compound	symmetry	theory	result
HgAgRb2	P21/m	DFT-r2SCAN	states at Fermi level with spin-orbit coupling 0.42 per eV per atom
AlMoHf2	P4/mmm	DFT-r2SCAN	field gradient Vzz (Hf) 3.27 ×10²¹ V/m²; field gradient's asymmetry (Hf) 0.00; quadrupole coupling size (Hf) 267 MHz; highest NQR line (Hf) 57.2 MHz; field gradient Vzz (Mo) 7.74 ×10²¹ V/m²; field gradient's asymmetry (Mo) 0.00
Sn3Ba2Ge	Pmm2	DFT-r2SCAN	volume 34 Å³ per atom
Sr5Ge2Te2	Cmce	r²SCAN+rVV10	elastic constant (C11) 76.8 GPa; elastic constant (C12) 18.1 GPa; elastic constant (C13) 18.1 GPa; elastic constant (C22) 78.4 GPa; elastic constant (C23) 20.7 GPa; elastic constant (C33) 76.9 GPa